Computed values

At the r2SCAN+rVV10 level, a single Rh adatom on Nb(110) shows an adatom–Nb bond length (shortest) at the lowest-barrier diffusion transition state of 2.40 Å, a vertical distance above the clean surface's outermost atom at the saddle of the minimum-barrier hop of 1.82 Å, a Bader charge at the saddle point of the lowest-barrier hop of -0.89 e and an abs(ms) of the adatom from Hirshfeld partitioning, saddle point of the lowest-barrier hop of 0.00 Bohr magnetons.